Relaxed structures from a DFT study of C6H6 adsorbed on Si-terminated Mo3Si(110) precovered with 17.7 Si per nm²

They can include metastable forms and reference structures, such as a clean host or a free molecule. Learned potentials proposed many of the starting structures, and made any amorphous part.

A slab (C6H6Mo48Si48), relaxed in rev-vdW-DF2 with the first 32 atoms held:
108
Lattice="11.9807 0 0 -3.9936 11.2955 0 0 0 25" pbc="T T F"
Si 5.99 0 6
Si 9.984 1.412 6
Si 1.997 2.824 6
Si 5.99 4.236 6
Si -1.997 5.648 6
Si 1.997 7.06 6
Si 5.99 8.472 6
Si -1.997 9.884 6
Mo 0.499 0.706 6.865
Mo 3.494 0.706 6.865
Mo -0.499 3.53 6.865
Mo 8.486 3.53 6.865
Mo 4.493 6.354 6.865
Mo 7.488 6.354 6.865
Mo 0.499 9.178 6.865
Mo 3.494 9.178 6.865
Mo 7.987 0.706 7.729
Mo 5.99 2.118 7.729
Mo 3.994 3.53 7.729
Mo 1.997 4.942 7.729
Mo 0 6.354 7.729
Mo -1.997 7.766 7.729
Mo 7.987 9.178 7.729
Mo 5.99 10.589 7.729
Mo 1.498 2.118 8.594
Mo 10.483 2.118 8.594
Mo 6.489 4.942 8.594
Mo 9.485 4.942 8.594
Mo 2.496 7.766 8.594
Mo 5.491 7.766 8.594
Mo -1.498 10.589 8.594
Mo 1.498 10.589 8.594
Si 0.002 4.223 9.45
Si 0.007 8.484 9.443
Si -0.001 0.012 9.462
Si 3.978 1.392 9.461
Si 7.991 2.834 9.473
Si 4.01 5.652 9.465
Si 7.967 7.043 9.46
Si 3.981 9.859 9.457
Mo 9.44 0.671 10.301
Mo 6.534 0.756 10.306
Mo 5.471 3.468 10.293
Mo 2.533 3.571 10.313
Mo 1.482 6.287 10.286
Mo -1.461 6.41 10.284
Mo -2.56 9.137 10.279
Mo 6.509 9.214 10.31
Mo 9.995 3.551 11.142
Mo 1.958 0.682 11.199
Mo -0.013 2.13 11.174
Mo 7.995 4.941 11.168
Mo 5.996 6.336 11.203
Mo 3.983 7.715 11.21
Mo 1.987 9.16 11.161
Mo -0.008 10.577 11.17
Mo 4.406 1.996 12.122
Mo -0.47 7.819 12.102
Mo 4.427 10.465 12.118
Mo 0.488 4.869 12.184
Mo 8.422 7.731 12.168
Mo 7.511 10.683 12.23
Mo 7.54 2.184 12.323
Mo 3.556 4.984 12.264
Si 6.078 0.081 12.714
Si 9.911 1.294 12.727
Si 2.02 2.902 12.719
Si 5.873 4.11 12.704
Si -1.939 5.754 12.654
Si 1.847 7.016 12.667
Si 6.057 8.545 12.746
Si -2.004 9.736 12.656
Si 7.186 5.982 13.547
Si 3.285 8.857 13.549
Si 0.763 9.552 13.48
Si 3.247 0.387 13.557
Si 0.655 1.059 13.634
Si -0.692 3.125 13.592
Si 9.015 3.71 13.623
Si 4.794 6.633 13.644
Si 8.008 0.545 14.383
Si 5.622 1.958 14.423
Si 3.705 3.38 14.427
Si 5.918 10.427 14.38
Si 2.345 5.568 14.502
Si 8.404 9.682 14.455
Si -1.461 6.4 14.837
Si 7.049 3.896 14.927
Si 0.287 4.621 15.103
Si 8.215 7.423 15.085
Si -0.166 8.289 15.174
Si 5.755 8.099 15.35
Si 1.902 11.05 15.336
Si 1.597 2.44 15.411
Si 2.287 7.844 15.488
Si -1.443 10.43 15.495
H 6.218 5.069 17.733
H 4.262 6.6 17.817
C 5.216 4.664 17.891
C 4.119 5.525 17.945
H 5.892 2.612 17.993
C 5.033 3.286 18.044
C 2.838 5.011 18.164
H 1.981 5.686 18.216
C 3.755 2.772 18.264
C 2.657 3.636 18.331
H 3.611 1.696 18.379
H 1.659 3.235 18.52

A slab (C6H6Mo48Si48), relaxed in rev-vdW-DF2 with the first 32 atoms held:
108
Lattice="11.9807 0 0 -3.9936 11.2955 0 0 0 25" pbc="T T F"
Si 5.99 0 6
Si 9.984 1.412 6
Si 1.997 2.824 6
Si 5.99 4.236 6
Si -1.997 5.648 6
Si 1.997 7.06 6
Si 5.99 8.472 6
Si -1.997 9.884 6
Mo 0.499 0.706 6.865
Mo 3.494 0.706 6.865
Mo -0.499 3.53 6.865
Mo 8.486 3.53 6.865
Mo 4.493 6.354 6.865
Mo 7.488 6.354 6.865
Mo 0.499 9.178 6.865
Mo 3.494 9.178 6.865
Mo 7.987 0.706 7.729
Mo 5.99 2.118 7.729
Mo 3.994 3.53 7.729
Mo 1.997 4.942 7.729
Mo 0 6.354 7.729
Mo -1.997 7.766 7.729
Mo 7.987 9.178 7.729
Mo 5.99 10.589 7.729
Mo 1.498 2.118 8.594
Mo 10.483 2.118 8.594
Mo 6.489 4.942 8.594
Mo 9.485 4.942 8.594
Mo 2.496 7.766 8.594
Mo 5.491 7.766 8.594
Mo -1.498 10.589 8.594
Mo 1.498 10.589 8.594
Si 0.007 8.49 9.449
Si 3.99 9.858 9.444
Si 0.005 0.011 9.469
Si 3.973 1.398 9.463
Si 7.999 2.842 9.466
Si -0.003 4.228 9.453
Si 4.011 5.654 9.459
Si 7.969 7.042 9.471
Mo 9.462 0.659 10.296
Mo 6.527 0.75 10.282
Mo 5.465 3.475 10.286
Mo 2.532 3.574 10.305
Mo 1.471 6.299 10.29
Mo -1.467 6.416 10.286
Mo -2.554 9.138 10.294
Mo 6.524 9.21 10.318
Mo 1.973 0.695 11.209
Mo 0.005 2.14 11.178
Mo 10.005 3.555 11.163
Mo 7.997 4.946 11.205
Mo 5.996 6.344 11.226
Mo 3.98 7.726 11.178
Mo 1.992 9.174 11.153
Mo 0 10.6 11.174
Mo -0.459 7.837 12.097
Mo 4.442 10.436 12.085
Mo 4.414 2.051 12.172
Mo 7.592 2.138 12.181
Mo 0.484 4.883 12.179
Mo 3.542 5.027 12.171
Mo 8.427 7.747 12.202
Mo 7.52 10.687 12.233
Si 6.079 0.106 12.703
Si 9.932 1.289 12.738
Si 2.022 2.923 12.745
Si 5.918 4.093 12.716
Si -1.909 5.759 12.656
Si 1.869 7.041 12.682
Si -1.985 9.766 12.677
Si 6.047 8.507 12.75
Si 0.763 9.587 13.472
Si 3.256 0.434 13.589
Si 0.568 1.153 13.645
Si -0.894 3.203 13.585
Si 7.295 5.873 13.594
Si 3.281 8.866 13.569
Si 8.692 3.791 13.67
Si 4.842 6.534 13.67
Si 8.051 0.551 14.325
Si 5.98 2.117 14.361
Si 3.867 3.534 14.394
Si 2.222 5.406 14.387
Si 8.405 9.68 14.448
Si 5.915 10.4 14.359
Si -1.557 6.464 14.844
Si 0.165 4.59 15.127
Si 8.145 7.448 15.11
Si -0.131 8.262 15.134
Si 1.738 2.541 15.317
Si 6.014 4.383 15.321
Si 1.944 11.126 15.28
Si 2.287 7.668 15.428
Si 5.673 8.11 15.361
Si -1.424 10.395 15.473
H -0.614 2.244 16.898
H 9.137 3.357 16.943
C 10.482 1.681 17.205
C 9.233 2.307 17.232
C 10.602 0.34 17.574
C 8.104 1.591 17.64
H 7.59 11.152 17.556
H 7.129 2.085 17.669
C 8.224 0.249 18.013
C 5.478 10.919 17.978
H 5.568 9.87 18.269
H 3.348 10.985 18.329

A slab (C6H6Mo48Si48), relaxed in rev-vdW-DF2 with the first 32 atoms held:
108
Lattice="11.9807 0 0 -3.9936 11.2955 0 0 0 25" pbc="T T F"
Si 5.99 0 6
Si 9.984 1.412 6
Si 1.997 2.824 6
Si 5.99 4.236 6
Si -1.997 5.648 6
Si 1.997 7.06 6
Si 5.99 8.472 6
Si -1.997 9.884 6
Mo 0.499 0.706 6.865
Mo 3.494 0.706 6.865
Mo -0.499 3.53 6.865
Mo 8.486 3.53 6.865
Mo 4.493 6.354 6.865
Mo 7.488 6.354 6.865
Mo 0.499 9.178 6.865
Mo 3.494 9.178 6.865
Mo 7.987 0.706 7.729
Mo 5.99 2.118 7.729
Mo 3.994 3.53 7.729
Mo 1.997 4.942 7.729
Mo 0 6.354 7.729
Mo -1.997 7.766 7.729
Mo 7.987 9.178 7.729
Mo 5.99 10.589 7.729
Mo 1.498 2.118 8.594
Mo 10.483 2.118 8.594
Mo 6.489 4.942 8.594
Mo 9.485 4.942 8.594
Mo 2.496 7.766 8.594
Mo 5.491 7.766 8.594
Mo -1.498 10.589 8.594
Mo 1.498 10.589 8.594
Si 3.987 9.853 9.449
Si 0.003 0.009 9.463
Si 3.973 1.399 9.456
Si 8 2.846 9.466
Si -0.006 4.231 9.455
Si 4.017 5.663 9.465
Si 7.966 7.033 9.47
Si 0.007 8.485 9.454
Mo 9.461 0.656 10.29
Mo 6.527 0.751 10.281
Mo 5.462 3.481 10.283
Mo 2.54 3.597 10.282
Mo 1.47 6.287 10.296
Mo -1.457 6.41 10.302
Mo -2.562 9.125 10.278
Mo 6.517 9.205 10.311
Mo 1.972 0.698 11.194
Mo 0.002 2.149 11.174
Mo 10.003 3.56 11.177
Mo 7.998 4.949 11.218
Mo 5.989 6.339 11.242
Mo 3.974 7.717 11.2
Mo 1.991 9.179 11.16
Mo 0.005 10.6 11.173
Mo -0.471 7.847 12.129
Mo 4.444 10.446 12.097
Mo 4.433 2.039 12.155
Mo 7.591 2.147 12.177
Mo 0.477 4.87 12.238
Mo 3.544 5.016 12.244
Mo 8.413 7.737 12.201
Mo 7.515 10.677 12.223
Si 2.051 2.932 12.643
Si 1.859 7.033 12.649
Si -2.021 9.768 12.612
Si 6.09 0.106 12.712
Si 9.934 1.293 12.718
Si 5.916 4.089 12.716
Si -1.922 5.774 12.685
Si 6.043 8.506 12.748
Si 3.232 0.453 13.548
Si 0.808 9.564 13.482
Si 0.553 1.145 13.586
Si -0.944 3.211 13.605
Si 7.29 5.869 13.612
Si 3.307 8.854 13.56
Si 8.666 3.784 13.7
Si 4.857 6.536 13.717
Si 8.064 0.589 14.331
Si 5.958 2.119 14.344
Si 3.845 3.485 14.419
Si 8.327 9.614 14.406
Si 5.909 10.408 14.353
Si 2.282 5.591 14.463
Si -1.499 6.407 14.896
Si 0.273 4.544 15.124
Si 8.163 7.398 15.143
Si 1.703 2.519 15.203
Si -0.168 8.309 15.184
Si 6.021 4.361 15.326
Si -1.538 10.321 15.276
Si 1.959 11.16 15.288
Si 5.698 8.133 15.38
Si 2.322 7.862 15.532
H 11.3 1.808 16.574
C 1.516 1.397 16.805
C 2.386 0.125 16.905
C 0.052 1.074 16.925
H 3.444 0.386 17.072
C 7.612 11.235 17.532
H 1.805 2.099 17.62
H 6.539 11.044 17.623
C -2.106 10.437 17.907
C -3.434 10.316 18.148
H -1.386 9.751 18.361
H 8.168 9.538 18.813

A slab (C6H6Mo48Si48), relaxed in rev-vdW-DF2 with the first 32 atoms held:
108
Lattice="11.9807 0 0 -3.9936 11.2955 0 0 0 25" pbc="T T F"
Si 5.99 0 6
Si 9.984 1.412 6
Si 1.997 2.824 6
Si 5.99 4.236 6
Si -1.997 5.648 6
Si 1.997 7.06 6
Si 5.99 8.472 6
Si -1.997 9.884 6
Mo 0.499 0.706 6.865
Mo 3.494 0.706 6.865
Mo -0.499 3.53 6.865
Mo 8.486 3.53 6.865
Mo 4.493 6.354 6.865
Mo 7.488 6.354 6.865
Mo 0.499 9.178 6.865
Mo 3.494 9.178 6.865
Mo 7.987 0.706 7.729
Mo 5.99 2.118 7.729
Mo 3.994 3.53 7.729
Mo 1.997 4.942 7.729
Mo 0 6.354 7.729
Mo -1.997 7.766 7.729
Mo 7.987 9.178 7.729
Mo 5.99 10.589 7.729
Mo 1.498 2.118 8.594
Mo 10.483 2.118 8.594
Mo 6.489 4.942 8.594
Mo 9.485 4.942 8.594
Mo 2.496 7.766 8.594
Mo 5.491 7.766 8.594
Mo -1.498 10.589 8.594
Mo 1.498 10.589 8.594
Si 0.006 8.49 9.449
Si 3.99 9.859 9.444
Si 0.005 0.011 9.47
Si 3.973 1.398 9.463
Si 7.999 2.842 9.466
Si -0.003 4.228 9.453
Si 4.011 5.654 9.459
Si 7.969 7.042 9.471
Mo 9.461 0.66 10.295
Mo 6.527 0.751 10.283
Mo 5.465 3.476 10.287
Mo 2.532 3.574 10.305
Mo 1.471 6.299 10.289
Mo -1.467 6.416 10.286
Mo -2.554 9.138 10.294
Mo 6.524 9.21 10.318
Mo 1.972 0.696 11.209
Mo 0.004 2.14 11.178
Mo 10.004 3.554 11.164
Mo 7.996 4.945 11.206
Mo 5.997 6.343 11.225
Mo 3.98 7.726 11.178
Mo 1.992 9.175 11.152
Mo -0.001 10.6 11.174
Mo -0.459 7.837 12.097
Mo 4.442 10.437 12.084
Mo 4.413 2.051 12.172
Mo 7.591 2.138 12.182
Mo 0.484 4.883 12.177
Mo 3.542 5.027 12.171
Mo 8.426 7.746 12.202
Mo 7.52 10.687 12.233
Si 6.078 0.107 12.703
Si 9.932 1.289 12.737
Si 2.02 2.924 12.746
Si 5.917 4.092 12.718
Si -1.91 5.759 12.657
Si 1.869 7.042 12.68
Si 6.047 8.507 12.75
Si -1.986 9.765 12.677
Si 0.762 9.587 13.472
Si 3.254 0.436 13.588
Si 0.569 1.152 13.646
Si -0.894 3.202 13.586
Si 7.296 5.872 13.595
Si 3.281 8.867 13.568
Si 8.693 3.791 13.673
Si 4.843 6.533 13.668
Si 8.052 0.551 14.327
Si 5.98 2.116 14.362
Si 3.863 3.527 14.396
Si 2.235 5.416 14.39
Si 5.916 10.399 14.361
Si 8.406 9.685 14.452
Si -1.562 6.466 14.846
Si 0.172 4.604 15.108
Si 8.142 7.452 15.11
Si -0.13 8.26 15.133
Si 1.724 2.547 15.322
Si 6.011 4.38 15.323
Si 1.942 11.124 15.279
Si 2.29 7.678 15.432
Si 5.668 8.109 15.359
Si -1.419 10.395 15.473
H -0.968 2.736 16.963
C 10.342 1.922 17.247
H 8.568 3.158 17.196
H -0.047 0.467 17.383
C 8.973 2.16 17.381
C 10.86 0.647 17.484
C 8.12 1.12 17.763
H 7.05 1.309 17.881
C 6.011 10.902 17.859
H 6.414 9.904 18.049
C 4.642 11.139 17.999
H 3.973 10.324 18.286

A slab (C6H6Mo48Si48), relaxed in rev-vdW-DF2 with the first 32 atoms held:
108
Lattice="11.9807 0 0 -3.9936 11.2955 0 0 0 25" pbc="T T F"
Si 5.99 0 6
Si 9.984 1.412 6
Si 1.997 2.824 6
Si 5.99 4.236 6
Si -1.997 5.648 6
Si 1.997 7.06 6
Si 5.99 8.472 6
Si -1.997 9.884 6
Mo 0.499 0.706 6.865
Mo 3.494 0.706 6.865
Mo -0.499 3.53 6.865
Mo 8.486 3.53 6.865
Mo 4.493 6.354 6.865
Mo 7.488 6.354 6.865
Mo 0.499 9.178 6.865
Mo 3.494 9.178 6.865
Mo 7.987 0.706 7.729
Mo 5.99 2.118 7.729
Mo 3.994 3.53 7.729
Mo 1.997 4.942 7.729
Mo 0 6.354 7.729
Mo -1.997 7.766 7.729
Mo 7.987 9.178 7.729
Mo 5.99 10.589 7.729
Mo 1.498 2.118 8.594
Mo 10.483 2.118 8.594
Mo 6.489 4.942 8.594
Mo 9.485 4.942 8.594
Mo 2.496 7.766 8.594
Mo 5.491 7.766 8.594
Mo -1.498 10.589 8.594
Mo 1.498 10.589 8.594
Si 0.008 8.485 9.44
Si -0.002 0.014 9.464
Si 3.978 1.393 9.461
Si 7.993 2.835 9.475
Si 0 4.221 9.453
Si 4.01 5.651 9.464
Si 7.967 7.043 9.461
Si 3.984 9.861 9.456
Mo 9.44 0.672 10.307
Mo 6.537 0.759 10.306
Mo 5.472 3.466 10.295
Mo 2.531 3.568 10.312
Mo 1.481 6.284 10.281
Mo -1.464 6.406 10.28
Mo -2.561 9.14 10.274
Mo 6.51 9.216 10.31
Mo 1.958 0.682 11.204
Mo -0.012 2.129 11.183
Mo 9.996 3.551 11.153
Mo 8 4.941 11.174
Mo 5.997 6.334 11.2
Mo 3.985 7.715 11.208
Mo 1.994 9.165 11.157
Mo -0.005 10.583 11.165
Mo 4.402 1.995 12.127
Mo -0.46 7.832 12.067
Mo 4.428 10.457 12.126
Mo 0.489 4.871 12.188
Mo 8.425 7.729 12.162
Mo 7.513 10.682 12.232
Mo 7.532 2.18 12.337
Mo 3.554 4.987 12.253
Si 6.08 0.076 12.707
Si 9.905 1.285 12.738
Si 2.018 2.907 12.726
Si 5.868 4.11 12.707
Si -1.915 5.778 12.669
Si 1.843 7.021 12.658
Si 6.064 8.539 12.746
Si -2.001 9.732 12.651
Si 7.193 5.972 13.529
Si 0.759 9.554 13.468
Si 3.239 0.384 13.562
Si 0.648 1.064 13.64
Si -0.721 3.124 13.587
Si 8.987 3.741 13.624
Si 4.79 6.633 13.633
Si 3.286 8.845 13.562
Si 8.01 0.533 14.392
Si 5.624 1.935 14.419
Si 3.721 3.389 14.415
Si 5.917 10.408 14.388
Si 2.322 5.556 14.476
Si 8.417 9.703 14.461
Si 7.021 3.911 14.945
Si -1.548 6.341 14.917
Si 8.194 7.44 15.047
Si 0.271 4.611 15.087
Si -0.194 8.22 15.085
Si 1.895 11.022 15.331
Si 1.608 2.449 15.402
Si 5.759 8.07 15.354
Si 2.247 7.821 15.489
Si -1.398 10.374 15.489
H 10.379 4.503 18.016
C 9.871 5.462 18.134
H -0.275 6.608 18.097
H 7.9 4.583 18.225
C -1.365 6.646 18.172
C 8.48 5.507 18.253
C -2.014 7.876 18.322
C 7.833 6.735 18.399
C 8.575 7.92 18.427
H -1.433 8.801 18.357
H 6.745 6.772 18.481
H 8.065 8.88 18.535
